At the r2SCAN level, the B3 AlSb (3 3 1) surface (remark: may be polar) shows a γ_surf of 0.9 J/m2.
According to r2SCAN+rVV10, the sillenite AlBi12O20 (2 1 0) surface has a γ_surf of 0.8 J/m2.
At the r2SCAN+rVV10 level, the As4Cd2SiSn (1 0 2) surface (space group I-4, #82) shows a γ_surf of 0.7 J/m2.
According to r2SCAN, the CuLi5O8P2 (0 2 3) surface (space group Pm, #6) has a γ_surf of 0.6 J/m2.
At the r2SCAN level, the AlB6BiO18Sr6 (3-2-12) surface (space group R-3, #148) shows a γ_surf of 0.9 J/m2.
According to r2SCAN, the CFN2Tb (0 1 0) surface (space group Cmcm, #63) has a γ_surf of 0.6 J/m2.
At the r2SCAN level, the BCd2CuS4 (1 1 0) surface (space group I-4, #82) (remark: may be polar) shows a γ_surf of 0.5 J/m2.
According to r2SCAN+rVV10, the chalcopyrite P2SnZn (1 0 0) surface has a γ_surf of 1.0 J/m2.
According to r2SCAN, the Ag10CaZn2 (0 1 2) surface (space group Fmmm, #69) has a γ_surf of 1.0 J/m2.
At the r2SCAN level, the C4HfTa3 (01-18) surface (space group R-3m, #166) shows a γ_surf of 1.8 J/m2.
At the r2SCAN+rVV10 level, the CaLa2Se4 (1 0 0) surface (space group I-42d, #122) shows a γ_surf of 0.8 J/m2.
At the r2SCAN level, the AlPb2Zr5 (1 0 0) surface (space group I4/mcm, #140) shows a γ_surf of 1.4 J/m2.